DFT results

1. zinc-blende SnC [F-43m], (110) surface, 8.9 Å film, hydrogen-capped: PBE+D3 E<sub>vac</sub> − E<sub>CBM</sub> 2.70 eV
2. GeS, neutral S-on-Ge antisite in a sheet, 32-atom cell, Ge-rich: DFT (PBE) energy of formation 2.14 eV
3. LaY5Nb2O14 [C2/m]: DFT (PBE) (remark: doubtful: it includes the strain energy of another functional's geometry) ΔE<sub>mix</sub> vs. Cmcm La<sub>3</sub>NbO<sub>7</sub> and Cmcm Y<sub>3</sub>NbO<sub>7</sub> -16.91 meV/atom
4. tetragonal CsPb<sub>2</sub>Br<sub>5</sub>, Rb<sub>Cs</sub> center, on 1 of 4 sublattice sites: DFT (PBE) length of lattice vector a 8.593 angstrom, cell length c 15.90 angstrom, average distance from the dopant site to its 10 nearest neighbors 3.808 angstrom, volume change per atom -1.226 %
5. CdZnTe2 [P3m1], (11-20) surface, 9.0 Å film: WC E<sub>vac</sub> − E<sub>CBM</sub> 3.63 eV
6. FeB-type YNi [Pnma], (010) surface, 6.1 Å film: DFT (PBE) workfunction 3.49 eV
7. Hf1 S1 Se1 [P-3m1, No. 164], neutral V<sub>Se</sub> center, 24-atom supercell: DFT-LDA (remark: doubtful) total spin moment per cell 0.338 μ_B, maximum local spin moment 0.033 μ_B
8. RhCo [R-3m]: r2SCAN meta-GGA density of states within about 0.2 eV of the Fermi energy 1.030 states/eV per atom, mean Fermi velocity ⟨v<sub>F</sub>⟩ 4.205 10⁵ m/s, spin polarization around the Fermi energy -62.69 %, maximum local spin moment 2.122 μ_B
9. Fe2B [I4/mcm], neutral H interstitial, 24-atom cell: r2SCAN meta-GGA density of states within about 0.4 eV of the Fermi energy 0.455 states/eV per atom, spin polarization around the Fermi energy -35.41 %, total spin moment per cell 34.75 μ_B, maximum local spin moment 2.334 μ_B
10. WMo3O12 [Cm]: DFT-LDA (remark: doubtful) directional harmonic mean hole mass ⟨1/m<sub>h</sub>*⟩⁻¹ 1.687 mₑ
11. Hg1 S1 Se1 Zn1 [R3m, No. 160]: DFT (PBEsol) E<sub>f</sub> -0.43 eV/atom
12. C1 Ge1 Si2 [R3m, No. 160], As<sub>C</sub> center (site 2 of 2), on 1 of 8 sublattice sites: GFN1-xTB (tight binding) density of states within about 0.4 eV of the Fermi energy 0.112 states/eV per atom
13. NiAs-type scandium monotelluride, Ti<sub>Sc</sub> center, +1% biaxial strain in the (0001) plane, 1/18 doping: r2SCAN meta-GGA (remark: doubtful: it includes the strain energy of another functional's geometry) substitution energy 1.12 eV
14. titanium monoselenide (TiSe) [P6<sub>3</sub>/mmc, No. 194], (10-10) face, 11.6 Å thick layer: optB88-vdW density of states within about 0.2 eV of the Fermi energy 0.954 states/eV per atom
15. As4 Cd2 Ge1 Si1 [I-4, No. 82]: DFT (PBEsol) computed E<sub>LUMO</sub> − E<sub>HOMO</sub> 0.133 eV
16. Mo1 S4 Se2 W2, P<sub>Se</sub> center (next to 2 Mo and 1 W) in a sheet, on 1 of 6 sublattice sites: DFT (PBE) (remark: doubtful) workfunction 5.81 eV